First-principles data

| compound | space group | system | theory | remark | result | measured |
|---|---|---|---|---|---|---|
| Fe2CoCuB4 | Imm2 | - | LDA | - | N(E) within ~0.2 eV of E_F 0.514 states/eV per atom; spin polarisation of the electronic states near the Fermi level -42.38 %; maximum spin magnetic moment on a single atom 0.961 μ_B | - |
| Ta2CoAl3 | R-3m | - | EAM (force field) | doubtful: it relaxed to a cell whose proportions differ from the given one's by over 8% | modulus of rigidity (Hill average) 36.53 GPa; Young's modulus (Voigt–Reuss–Hill average) 99.96 GPa; elastic tensor component C11 169.3 GPa; elastic tensor component C12 99.46 GPa; elastic tensor component C13 100.8 GPa; elastic tensor component C33 201.1 GPa | - |
| Zr2PtS2Se4 | P3m1 | - | r2SCAN+rVV10 | - | ΔH_f -1.24 eV atom⁻¹ | - |
| Na2AlNiO4 | P2/m | at p = 6 GPa | MGGAC | not the ground state | magnetic moment per atom 0.00 μB per atom | - |
| Cr3C2 | Cmcm | - | GGA-PBEsol | - | N(E) within ~0.2 eV of E_F 0.719 states/eV per atom | - |
| Rh7Sn | Fm-3m | - | LDA+SOC | - | N(E) within ~0.2 eV of E_F 1.030 states/eV per atom | - |
| GaBN2 | R3m | - | PET-OMat-S (machine-learned potential) | - | lowest ω_opt(Γ) (< 0 if imaginary) 108.9 1/cm | - |
| SrZrSb2 | R-3m | - | r²SCAN | - | unit-cell parameter a 4.307 Å; lattice parameter c 22.77 Å; mass density 5.753 g/cc; mean nearest-neighbour (NN) spacing 3.053 Å | - |
| CsK2MnO4 | I-42m | - | HSE | - | unit-cell parameter a 6.420 Å; lattice parameter c 7.830 Å; mass density 3.397 g/cc; mean nearest-neighbour (NN) spacing 2.122 Å | - |
| Co4Pd5PtNi2 | P1 | P1 order with 35% unlike pairs | HISS | doubtful: it includes the strain energy of another functional's geometry | total energy with respect to the P1 configuration with 40% unlike-atom pairs -3.830 meV per atom | - |
| CoPd3 | R-3m | - | GGA-PBEsol | doubtful | magnetocrystalline anisotropy per atom (positive favours an easy axis over an easy plane) 0.213 meV per atom; magnetocrystalline anisotropy constant K (K > 0 for an easy axis) 2.498 MJ/m³ | Co0.25Pd0.75 (alloy, Fm-3m): magnetic anisotropy constant 0.07 MJ/m³ (perpendicular film anisotropy Ku = MsHk/2, 50 nm sputtered film on MgO seed, nominal composition, approximate) |
| Zn4ScGaO7 | P63/mmc | - | GGA-PBEsol | - | average electron effective mass 0.26 m_0 | - |
| MnFeZn4 | Immm | +1.12% shear, axes [100] and [001] | PBEsol+DMFT | - | maximum long-time d-shell magnetic moment in the paramagnetic phase 3.077 μ_B; largest instantaneous d-shell magnetic moment 3.284 μ_B | - |
| CrHgO2 | R-3m | up-down-up-down spin configuration | GGA-PBEsol | - | mean nearest-neighbour (NN) spacing 2.116 Å | - |
| ZnAl4As4S | R3m | - | HSE | - | computed band gap E_g 2.14 eV | - |
| β-gallium selenide | - | ε_[11-20] = +1%, uniaxial | rev-vdW-DF2 | - | strain energy per atom 0.581 meV per atom; uniaxial stress (tension positive) 0.801 GPa | - |